Computed values

RPBE on rescaled r2SCAN geometries gives an isolated 0.9 nm thick (100) slab of cubic HfN (hafnium mononitride) in Fm-3m (4 atomic layers, 300 K, current along [011]) (remark: not checked against measurements) a ballistic electrical conductance per unit transverse length of 12.9 G₀/nm, a Sharvin conductance per unit area of 1.10 ×10¹⁵ S/m², a (G_bal/A)/(G_bal/A)_bulk of 0.973 and a fraction of bulk conductivity at the same constant scattering time of 0.740.
PBEsol on rescaled r2SCAN geometries gives an isolated 3.02 nm thick (0001) slab of hexagonal MoP (molybdenum phosphide) in P-6m2 (19 atomic layers, both faces Mo-terminated, with 5.5 F atoms/nm² adsorbed in an ordered layer on the top face, 300 K, current along [1-100]) (remark: not checked against measurements) a ballistic electrical conductance per unit width with a rigid -0.2 eV shift of the Fermi level of 23.5 G₀/nm, a ballistic electrical conductance per unit width with a rigid -0.1 eV shift of the Fermi level of 23.3 G₀/nm, a ballistic electrical conductance per unit width with a rigid +0.1 eV shift of the Fermi level of 22.0 G₀/nm and a ballistic electrical conductance per unit width with a rigid +0.2 eV shift of the Fermi level of 21.1 G₀/nm.
PBEsol on rescaled r2SCAN geometries gives an isolated 1.42 nm thick (100) slab of cubic Mo3Al in Pm-3n (11 atomic layers, both faces Al/Mo-terminated, 300 K, current along the more conductive in-plane <100> axis) (remark: not checked against measurements) a ballistic electrical conductance per unit width with a rigid -0.2 eV shift of the Fermi level of 9.59 G₀/nm, a ballistic electrical conductance per unit width with a rigid -0.1 eV shift of the Fermi level of 10.1 G₀/nm, a ballistic electrical conductance per unit width with a rigid +0.1 eV shift of the Fermi level of 10.3 G₀/nm and a ballistic electrical conductance per unit width with a rigid +0.2 eV shift of the Fermi level of 11.3 G₀/nm.
r2SCAN meta-GGA gives an isolated 1.43 nm thick (11-20) slab of trigonal Cu2Al3 in P-3m1 (7 atomic layers, 300 K, current along [0001]) (remark: not checked against measurements) a ballistic electrical conductance per unit width with a rigid -0.2 eV shift of the Fermi level of 9.70 G₀/nm, a ballistic electrical conductance per unit width with a rigid -0.1 eV shift of the Fermi level of 9.55 G₀/nm, a ballistic electrical conductance per unit width with a rigid +0.1 eV shift of the Fermi level of 8.04 G₀/nm and a ballistic electrical conductance per unit width with a rigid +0.2 eV shift of the Fermi level of 7.62 G₀/nm.
RPBE on rescaled r2SCAN geometries gives an isolated 1.76 nm thick (100) slab of cubic Nb3Al (triniobium aluminide) in Pm-3n (13 atomic layers, both faces Al/Nb-terminated, 300 K, current along the less conductive in-plane <100> axis) (remark: not checked against measurements; functionals differ widely on its moments) a ballistic electrical conductance per unit width with a rigid -0.2 eV shift of the Fermi level of 10.3 G₀/nm, a ballistic electrical conductance per unit width with a rigid -0.1 eV shift of the Fermi level of 9.91 G₀/nm, a ballistic electrical conductance per unit width with a rigid +0.1 eV shift of the Fermi level of 9.25 G₀/nm and a ballistic electrical conductance per unit width with a rigid +0.2 eV shift of the Fermi level of 10.2 G₀/nm.
PBEsol + non-self-consistent spin-orbit coupling gives an isolated 0.68 nm thick (111) slab of cubic Pt (platinum) in Fm-3m (3 atomic layers, with 7.5 F atoms/nm² adsorbed in an ordered layer on the top face, 300 K, current along [1-21]) (remark: not checked against measurements) a ballistic electrical conductance per unit transverse length of 12.3 G₀/nm, a Sharvin conductance per unit area of 1.41 ×10¹⁵ S/m², a (G_bal/A)/(G_bal/A)_bulk of 0.793, a fraction of bulk conductivity at the same constant scattering time of 0.714 and a ballistic conductance normalized to the clean-film value in the same crystallographic direction of 0.903.
RPBE on rescaled r2SCAN geometries gives a free-standing 0.71 nm thick (111) film of Ag in Fm-3m (3 atomic layers, with 6.9 H atoms/nm² adsorbed in an ordered layer on the top face, 300 K, current along [10-1]) (remark: not checked against measurements) a ballistic electrical conductance per unit width with a rigid -0.2 eV shift of the Fermi level of 4.71 G₀/nm, a ballistic electrical conductance per unit width with a rigid -0.1 eV shift of the Fermi level of 4.63 G₀/nm, a ballistic electrical conductance per unit width with a rigid +0.1 eV shift of the Fermi level of 4.80 G₀/nm and a ballistic electrical conductance per unit width with a rigid +0.2 eV shift of the Fermi level of 5.37 G₀/nm.
r2SCAN meta-GGA predicts that an isolated 1.95 nm thick (100) slab of cubic OsAl in Pm-3m (13 atomic layers, both faces Al-terminated, 300 K, current along [010]) (remark: not checked against measurements) has a ballistic electrical conductance per unit width with a rigid -0.2 eV shift of the Fermi level of 28.7 G₀/nm, a ballistic electrical conductance per unit width with a rigid -0.1 eV shift of the Fermi level of 27.7 G₀/nm, a ballistic electrical conductance per unit width with a rigid +0.1 eV shift of the Fermi level of 23.6 G₀/nm and a ballistic electrical conductance per unit width with a rigid +0.2 eV shift of the Fermi level of 20.9 G₀/nm.
PBEsol + non-self-consistent spin-orbit coupling on rescaled r2SCAN geometries gives a free-standing 0.4 nm thick (001) film of Pt2Si in I4/mmm (3 atomic layers, both faces Si-terminated, 300 K, current along [110]) (remark: not checked against measurements) a ballistic electrical conductance per unit width with a rigid -0.2 eV shift of the Fermi level of 1.94 G₀/nm, a ballistic electrical conductance per unit width with a rigid -0.1 eV shift of the Fermi level of 1.47 G₀/nm, a ballistic electrical conductance per unit width with a rigid +0.1 eV shift of the Fermi level of 1.59 G₀/nm and a ballistic electrical conductance per unit width with a rigid +0.2 eV shift of the Fermi level of 1.34 G₀/nm.
PBEsol + non-self-consistent spin-orbit coupling on rescaled r2SCAN geometries predicts that an isolated 0.88 nm thick (110) slab of tetragonal Os2Al3 in I4/mmm (4 atomic layers, 300 K, current along [1-1-1]) (remark: not checked against measurements) has a ballistic electrical conductance per unit transverse length of 4.37 G₀/nm, a Sharvin conductance per unit area of 0.386 ×10¹⁵ S/m², a (G_bal/A)/(G_bal/A)_bulk of 1.34 and a fraction of bulk conductivity at the same constant scattering time of 0.736.
PBEsol on rescaled r2SCAN geometries gives an isolated 1.16 nm thick (111) slab of cubic TaC (tantalum monocarbide) in Fm-3m (9 atomic layers, both faces Ta-terminated, 300 K, current along [1-21]) (remark: not checked against measurements) a ballistic electrical conductance per unit width with a rigid -0.2 eV shift of the Fermi level of 8.11 G₀/nm, a ballistic electrical conductance per unit width with a rigid -0.1 eV shift of the Fermi level of 6.54 G₀/nm, a ballistic electrical conductance per unit width with a rigid +0.1 eV shift of the Fermi level of 8.03 G₀/nm and a ballistic electrical conductance per unit width with a rigid +0.2 eV shift of the Fermi level of 9.19 G₀/nm.
PBEsol on rescaled r2SCAN geometries gives an isolated 1.9 nm thick (10-10) slab of trigonal Pd2Al3 in P-3m1 (16 atomic layers, both faces Al-terminated, 300 K, current along [1-210]) (remark: not checked against measurements) a ballistic electrical conductance per unit width with a rigid -0.2 eV shift of the Fermi level of 11.9 G₀/nm, a ballistic electrical conductance per unit width with a rigid -0.1 eV shift of the Fermi level of 11.7 G₀/nm, a ballistic electrical conductance per unit width with a rigid +0.1 eV shift of the Fermi level of 11.3 G₀/nm and a ballistic electrical conductance per unit width with a rigid +0.2 eV shift of the Fermi level of 13.3 G₀/nm.
PBEsol + non-self-consistent spin-orbit coupling on rescaled r2SCAN geometries gives a free-standing 0.98 nm thick (0001) film of Ta2N in P-3m1 (6 atomic layers, both faces Ta-terminated and cut 1.26 Å above the next N layer, 300 K, current along [11-20]) (remark: not checked against measurements) a ballistic electrical conductance per unit transverse length of 7.92 G₀/nm, a Sharvin conductance per unit area of 0.629 ×10¹⁵ S/m², a (G_bal/A)/(G_bal/A)_bulk of 0.961 and a fraction of bulk conductivity at the same constant scattering time of 0.729.
RPBE on rescaled r2SCAN geometries gives a free-standing 2.91 nm thick (110) film of OsSi in Pm-3m (14 atomic layers, 300 K, current along [1-10]) (remark: not checked against measurements) a ballistic electrical conductance per unit transverse length of 15.5 G₀/nm, a Sharvin conductance per unit area of 0.410 ×10¹⁵ S/m², a (G_bal/A)/(G_bal/A)_bulk of 0.853 and a fraction of bulk conductivity at the same constant scattering time of 0.565.
r2SCAN meta-GGA predicts that a free-standing 0.17 nm thick (010) film of PdSi in Pnma (1 atomic layer, 300 K, current along [001]) (remark: not checked against measurements; as cut, the layer is separate chains rather than a bonded sheet; partly reconstructed from the ideal cut) has a ballistic electrical conductance per unit width with a rigid -0.2 eV shift of the Fermi level of 2.51 G₀/nm, a ballistic electrical conductance per unit width with a rigid -0.1 eV shift of the Fermi level of 2.25 G₀/nm, a ballistic electrical conductance per unit width with a rigid +0.1 eV shift of the Fermi level of 1.05 G₀/nm and a ballistic electrical conductance per unit width with a rigid +0.2 eV shift of the Fermi level of 0.831 G₀/nm.
PBEsol + non-self-consistent spin-orbit coupling on rescaled r2SCAN geometries gives an isolated 0.43 nm thick (100) slab of tetragonal W2N (ditungsten nitride) in I41/amd (2 atomic layers, 300 K, current along [001]) (remark: not checked against measurements) a ballistic electrical conductance per unit transverse length of 3.57 G₀/nm, a Sharvin conductance per unit area of 0.646 ×10¹⁵ S/m², a (G_bal/A)/(G_bal/A)_bulk of 0.913 and a fraction of bulk conductivity at the same constant scattering time of 0.642.
PBEsol on rescaled r2SCAN geometries predicts that an isolated 1.1 nm thick (100) slab of cubic CoSi (cobalt monosilicide) in P213 (20 atomic layers, both faces Co/Si-terminated and cut 0.87 Å above the next Co/Si layer, with 5.2 N atoms/nm² adsorbed in an ordered layer on the top face, 300 K, current along the more conductive in-plane <100> axis) (remark: not checked against measurements; functionals differ widely on its moments) has a ballistic electrical conductance per unit width with a rigid -0.2 eV shift of the Fermi level of 3.35 G₀/nm, a ballistic electrical conductance per unit width with a rigid -0.1 eV shift of the Fermi level of 3.42 G₀/nm, a ballistic electrical conductance per unit width with a rigid +0.1 eV shift of the Fermi level of 3.38 G₀/nm and a ballistic electrical conductance per unit width with a rigid +0.2 eV shift of the Fermi level of 3.57 G₀/nm.
r2SCAN meta-GGA gives a free-standing 1.13 nm thick (110) film of CoSi2 in Fm-3m (6 atomic layers, with 5 Cl atoms/nm² adsorbed in an ordered layer on the top face, 300 K, current along [001]) (remark: not checked against measurements) a ballistic electrical conductance per unit transverse length of 4.83 G₀/nm, a Sharvin conductance per unit area of 0.332 ×10¹⁵ S/m², a (G_bal/A)/(G_bal/A)_bulk of 0.419, a fraction of bulk conductivity at the same constant scattering time of 0.186 and a ballistic conductance normalized to the clean-film value in the same crystallographic direction of 0.884.
PBEsol + non-self-consistent spin-orbit coupling on rescaled r2SCAN geometries predicts that a free-standing 0.99 nm thick (010) film of ZrSi2 in Cmcm (6 atomic layers, both faces Si-terminated and cut 2.14 Å above the next Zr layer, 300 K, current along [001]) (remark: not checked against measurements) has a ballistic electrical conductance per unit transverse length of 10.1 G₀/nm, a Sharvin conductance per unit area of 0.794 ×10¹⁵ S/m², a (G_bal/A)/(G_bal/A)_bulk of 2.11 and a fraction of bulk conductivity at the same constant scattering time of 1.36.
RPBE on rescaled r2SCAN geometries gives an isolated 0.78 nm thick (10-10) slab of hexagonal TaSi2 (tantalum disilicide) in P6222 (11 atomic layers, both faces Si-terminated and cut 0.66 Å above the next Si layer, 300 K, current along [0001]) (remark: not checked against measurements) a ballistic electrical conductance per unit width with a rigid -0.2 eV shift of the Fermi level of 5.44 G₀/nm, a ballistic electrical conductance per unit width with a rigid -0.1 eV shift of the Fermi level of 4.18 G₀/nm, a ballistic electrical conductance per unit width with a rigid +0.1 eV shift of the Fermi level of 3.56 G₀/nm and a ballistic electrical conductance per unit width with a rigid +0.2 eV shift of the Fermi level of 3.21 G₀/nm.
RPBE on rescaled r2SCAN geometries gives an isolated 1.85 nm thick (111) slab of cubic ScAl in Pm-3m (19 atomic layers, both faces Al-terminated, 300 K, current along [1-21]) (remark: not checked against measurements) a ballistic electrical conductance per unit width with a rigid -0.2 eV shift of the Fermi level of 6.34 G₀/nm, a ballistic electrical conductance per unit width with a rigid -0.1 eV shift of the Fermi level of 6.23 G₀/nm, a ballistic electrical conductance per unit width with a rigid +0.1 eV shift of the Fermi level of 4.63 G₀/nm and a ballistic electrical conductance per unit width with a rigid +0.2 eV shift of the Fermi level of 6.52 G₀/nm.
PBEsol on rescaled r2SCAN geometries gives an isolated 2.43 nm thick (010) slab of orthorhombic HfSi2 (hafnium disilicide) in Cmcm (16 atomic layers, both faces Si-terminated and cut 2.10 Å above the next Hf layer, 300 K, current along [100]) (remark: not checked against measurements) a ballistic electrical conductance per unit width with a rigid -0.2 eV shift of the Fermi level of 14.4 G₀/nm, a ballistic electrical conductance per unit width with a rigid -0.1 eV shift of the Fermi level of 13.9 G₀/nm, a ballistic electrical conductance per unit width with a rigid +0.1 eV shift of the Fermi level of 12.1 G₀/nm and a ballistic electrical conductance per unit width with a rigid +0.2 eV shift of the Fermi level of 12.8 G₀/nm.
PBEsol on rescaled r2SCAN geometries gives an isolated 1.3 nm thick (110) slab of cubic Al3Sc (scandium trialuminide) in Pm-3m (9 atomic layers, both faces Al-terminated, with 4.2 O atoms/nm² adsorbed in an ordered layer on the top face, 300 K, current along [1-10]) (remark: not checked against measurements) a ballistic electrical conductance per unit transverse length of 6.09 G₀/nm, a Sharvin conductance per unit area of 0.364 ×10¹⁵ S/m², a (G_bal/A)/(G_bal/A)_bulk of 0.632, a fraction of bulk conductivity at the same constant scattering time of 0.291 and a ballistic conductance normalized to the clean-film value in the same crystallographic direction of 0.837.
RPBE on rescaled r2SCAN geometries predicts that a free-standing 1.14 nm thick (110) film of WSi2 in I4/mmm (5 atomic layers, with 5.6 H atoms/nm² adsorbed in an ordered layer on the top face, 300 K, current along [1-1-1]) (remark: not checked against measurements) has a ballistic electrical conductance per unit width with a rigid -0.2 eV shift of the Fermi level of 8.60 G₀/nm, a ballistic electrical conductance per unit width with a rigid -0.1 eV shift of the Fermi level of 7.99 G₀/nm, a ballistic electrical conductance per unit width with a rigid +0.1 eV shift of the Fermi level of 6.07 G₀/nm and a ballistic electrical conductance per unit width with a rigid +0.2 eV shift of the Fermi level of 5.88 G₀/nm.
PBEsol on rescaled r2SCAN geometries predicts that an isolated 1.13 nm thick (101) slab of tetragonal Al3Ti (titanium trialuminide) in I4/mmm (D022 structure, 13 atomic layers, both faces Al-terminated and cut 0.87 Å above the next Al layer, 300 K, current along [010]) (remark: not checked against measurements) has a ballistic electrical conductance per unit width with a rigid -0.2 eV shift of the Fermi level of 7.22 G₀/nm, a ballistic electrical conductance per unit width with a rigid -0.1 eV shift of the Fermi level of 7.10 G₀/nm, a ballistic electrical conductance per unit width with a rigid +0.1 eV shift of the Fermi level of 5.11 G₀/nm and a ballistic electrical conductance per unit width with a rigid +0.2 eV shift of the Fermi level of 4.74 G₀/nm.